- freestanding HfO2 membrane with (101) faces and 7 cation layers, derived from the polar oIII polymorph (Pca2_1), polar axis [001], no adsorbates: HSE06 on r²SCAN+rVV10 geometries (remark: this method missed its lab check; it may have no barrier to the lower form; only metastable; the k-mesh can miss a band edge) E_vac − E_VBM(bulk) at the positive polar surface 6.27 eV, ionisation energy I from bulk E_v at the surface with negative bound charge 8.70 eV
- freestanding ZrO2 membrane with (011) faces and 8 cation layers, derived from the monoclinic P21/c polymorph, pristine surface, (1×2) cell: r²SCAN+rVV10 (remark: not checked against measurements; the k-mesh can miss a band edge) mean ionization potential (IP) of the top and bottom surfaces 6.31 eV, χ (mean of both faces) 2.11 eV, calculated energy gap (counting any surface states) 4.19 eV
- a free-standing (101) film of 5 cation layers cut from tetragonal (P42/nmc) Hf0.5Zr0.5O2, indexed on a 3.6 × 3.6 × 5.2 Å cell, Hf and Zr in alternate planes, with 6 H2O taken up on each face per 45 Å² cell: r²SCAN+rVV10 (remark: not checked against measurements; some molecules are loosely bound and turn easily; sensitive to the arrangement of H; the k-mesh can miss a band edge) E_vac − E_VBM at the surface with the higher E_vac 5.83 eV, IP (surface with the lower vacuum level) 5.76 eV, χ (face with higher E_vac) 0.93 eV, χ (surface with lower E_vac) 0.87 eV, calculated energy gap (counting any surface states) 4.89 eV